First-principles data

| Crystal | Case | Method | Remark | Result |
|---|---|---|---|---|
| formation of TaI4 and CH3I from TaI5 and CH3 via gas-phase abstraction | - | PW6B95-D3(BJ)//ωB97X-D3(BJ) | the same calculation in ωB97M-V missed its lab check on activation energies; strong spin-orbit coupling is left out | Δ‡H at 298 K (doublet PES, referenced to separated reactants) -3.3 kJ mol⁻¹ |
| gas-phase reaction Hf(NMe2)4 + NH3 → Hf(NH2)(NMe2)3 + HNMe2 | - | r²SCAN-D4//PBE0-D3(BJ) | not checked against measurements; the saddle lies below the separated products; the barrier from the reactants' complex may be much higher | enthalpy of activation, ΔH‡, at T = 298 K for a single step, with separated reactants as the zero of enthalpy 3.7 kJ mol⁻¹ |
| gas-phase ligand-exchange reaction WOF4 + Si2H6 → WH(O)F3 + SiH3SiH2F | - | CCSD(T)//ωB97X-D3(BJ) (ωB97X-V for some structures) | not checked against measurements; its basis overbinds saddles with such heavy atoms, so the barrier is probably too low | Δ‡H at 298 K (singlet PES, referenced to separated reactants) 77.5 kJ mol⁻¹ |
| gas-phase reaction Al(NEtMe)3 → AlH(NEtMe)2 + MeN=CHMe | - | CCSD(T)//PBE0-D3(BJ) | not checked against measurements | enthalpy of activation at 298 K (one step) 162.8 kJ mol⁻¹ |
| gas-phase reaction Hf(N(CH3)2)4 → HfH(N(CH3)2)3 + CH3NCH2 | - | r²SCAN+rVV10//PBE0-D3(BJ) | the same calculation in ωB97M-V missed its lab check on main-group barriers; the saddle lies below the separated products | activation enthalpy at 298 K (one step) 169.7 kJ mol⁻¹ |
| gas-phase reaction Ru(C2H5)Cp(CO) + B(OH)(OSiH3)2 → RuH(OB(OSiH3)2)(C2H5)Cp(CO) | second reactant: a molecular model of boron's hydroxyl; surface modeled: silica | PW6B95-D3(BJ)//ωB97X-D3(BJ) | not checked against measurements | Δ‡H at 298 K (singlet PES, referenced to separated reactants) 85.3 kJ mol⁻¹ |
| gas-phase reaction Al(Me-amd)(CH3)2 → Al(CH3)3 + CH3NCNCH3 | Me-amd: N,N'-dimethylacetamidinate | rev-vdW-DF2//PBE0-D3(BJ) | the same calculation in ωB97M-V missed its lab check on main-group barriers; the saddle lies below the separated products; a bond opens before this saddle, over an unknown barrier | activation enthalpy at 298 K (one step) 225.3 kJ mol⁻¹ |
| gas-phase reaction BiPh3 + H2O → BiPh2(OH) + C6H6 | - | ωB97M(2)//PBE0-D3(BJ) | not checked against measurements; the barrier from the reactants' complex may be much higher | enthalpy of activation, ΔH‡, at T = 298 K for a single step, with separated reactants as the zero of enthalpy 139.5 kJ mol⁻¹ |
| gas-phase reaction P(NMe2)3 + HF → PF(NMe2)2 + HNMe2 | - | ωB97M(2)//PBE0-D3(BJ) | not checked against measurements; the barrier from the reactants' complex may be much higher | enthalpy of activation, ΔH‡, at T = 298 K for a single step, with separated reactants as the zero of enthalpy 65.5 kJ mol⁻¹ |
| gas-phase reaction MoH6 + NH3 → MoH5(NH2) + H2 | - | CCSD(T)//PBE0-D3(BJ) | not checked against measurements; the reactants first form a complex; the barrier from the reactants' complex may be much higher | enthalpy of activation, ΔH‡, at T = 298 K for a single step, with separated reactants as the zero of enthalpy -25.6 kJ mol⁻¹ |
| gas-phase reaction PH2(vinyl) → PH3 + C2H2 | - | ωB97M-V//PBE0-D3(BJ) | not checked against measurements | enthalpy of activation at 298 K (one step) 324.3 kJ mol⁻¹; G_TS − G_reactants at 298 K and 1 bar, single step 326 kJ mol⁻¹; G_TS − G_reactants at 500 K and 1 bar, single step 326 kJ mol⁻¹; G_TS − G_reactants at 700 K and 1 bar, single step 327 kJ mol⁻¹ |
| gas-phase reaction TiCp2Et2 → TiCp2HEt + C2H4 | - | PBE0-D3(BJ) | not checked against measurements | enthalpy of activation at 298 K (one step) 132.5 kJ mol⁻¹; one-step activation entropy at 298 K and 1 bar -3 J/(mol K) |
| bimolecular gas-phase O-transfer step from MoO2F2 + CO to MoOF2 + CO2 | - | ωB97M-V//ωB97X-D3(BJ) | this method missed its lab check on activation energies | Δ‡H at 298 K (singlet PES, referenced to separated reactants) 122.1 kJ mol⁻¹ |
| the gas-phase ligand exchange SiBr4 + Al(CH3)2Cl → SiBr3Cl + Al(CH3)2Br | - | r²SCAN-D4//ωB97X-D3(BJ) | not checked against measurements | Δ‡H at 298 K (singlet PES, referenced to separated reactants) 58.7 kJ mol⁻¹ |
| gas-phase reaction CH3CH2SH + SiCl(OSiH3)3 → HCl + Si(OSiH3)3(SCH2CH3) | second reactant: a molecular model of a chloride; surface modeled: silica | ωB97M-V//ωB97X-D3(BJ) | not checked against measurements | Δ‡H at 298 K (singlet PES, referenced to separated reactants) 101.1 kJ mol⁻¹ |
| gas-phase reaction Pt(acac)2 + HF → PtF(acac) + Hacac | acac: acetylacetonato | CCSD(T)//PBE0-D3(BJ) | not checked against measurements; the saddle lies below the separated products; a lower saddle may have been missed; the barrier from the reactants' complex may be much higher | enthalpy of activation, ΔH‡, at T = 298 K for a single step, with separated reactants as the zero of enthalpy 115.9 kJ mol⁻¹ |
| gas-phase reaction of RhCl(CO) with H2O giving the oxidative-addition product RhH(OH)Cl(CO) | - | r²SCAN-D4//ωB97X-D3(BJ) | the same calculation in ωB97M-V missed its lab check on activation energies | Δ‡H at 298 K (singlet PES, referenced to separated reactants) -1.9 kJ mol⁻¹ |
| gas-phase oxidative addition IrCp(CO) + H2O → IrHCp(OH)(CO) | - | CCSD(T)//ωB97X-D3(BJ) | the same calculation in ωB97M-V missed its lab check on activation energies; strong spin-orbit coupling is left out; its basis overbinds saddles with such heavy atoms, so the barrier is probably too low | Δ‡H at 298 K (singlet PES, referenced to separated reactants) -42.1 kJ mol⁻¹ |
| the gas-phase protolysis Ru(C2H5)Cp(CO)2 + HI → Ru(C2H5)I(CO)2 + CpH | - | PW6B95-D3(BJ)//ωB97X-D3(BJ) | the same calculation in ωB97M-V missed its lab check on activation energies | Δ‡H at 298 K (singlet PES, referenced to separated reactants) 106.3 kJ mol⁻¹ |
| gas-phase reaction Hf(CH3)2Cp2 + SiH3OH → Hf(OSiH3)(CH3)Cp2 + CH4 | second reactant: a molecular model of a lone silanol, in its smallest model; surface modeled: silica | r²SCAN-D4//ωB97X-D3(BJ) | not checked against measurements | Δ‡H at 298 K (singlet PES, referenced to separated reactants) 5.3 kJ mol⁻¹ |
| gas-phase reaction MoCp2 + SiH3OH → MoH(OSiH3)Cp2 | second reactant: a molecular model of a lone silanol, in its smallest model; surface modeled: silica | ωB97M-V//ωB97X-D3(BJ) | not checked against measurements | Δ‡H at 298 K (triplet PES, referenced to separated reactants) 106.7 kJ mol⁻¹ |
| gas-phase conversion of TiBr4 to Ti(OOH)Br3 via protonolysis by H2O2 with release of HBr | - | PBE0-D3(BJ)//ωB97X-D3(BJ) | the same calculation in ωB97M-V missed its lab check on activation energies | Δ‡H at 298 K (singlet PES, referenced to separated reactants) 13.4 kJ mol⁻¹ |
| the gas-phase reaction TiI4 + SiH4 → TiHI3 + SiH3I | - | ωB97M(2)//PBE0-D3(BJ) | not checked against measurements; the saddle lies below the separated products | enthalpy of activation, ΔH‡, at T = 298 K for a single step, with separated reactants as the zero of enthalpy 121.3 kJ mol⁻¹ |
| the gas-phase protolysis AlH(CH3)2 + HCl → AlH(CH3)Cl + CH4 | - | CCSD(T)//ωB97X-D3(BJ) | the same calculation in ωB97M-V missed its lab check on activation energies | Δ‡H at 298 K (singlet PES, referenced to separated reactants) 3.6 kJ mol⁻¹ |